Y substituting for La in LaIr2Al3 in P6/mmm (1 in 6) was studied in HSE06, where its average DOS within approximately ±0.4 eV of the Fermi level equals 0.347 states/eV per atom.
Pd3NiSi2Ge2 in #6 was studied in PBEsol, where its volume per atom equals 14.5 Å³/atom.